Simulation summary

At the optB88-vdW//rev-vdW-DF2 level, the reaction CH2C(O)O* → CH2* + CO2* on Ru(0001) (remark: the same calculation in rev-vdW-DF2 missed its lab check) shows a barrier height from the adsorbed reactant to the transition state of 1.19 eV.
At the rev-vdW-DF2 level, the F-transfer step from adsorbed Al(CH₃)₃F to the Mo(111) surface, Al(CH₃)₃F* → Al(CH₃)₃* + F* (remark: this method missed its lab check; the saddle is mainly another motion than the bond's breaking) shows a barrier height from the adsorbed reactant to the transition state of 0.16 eV.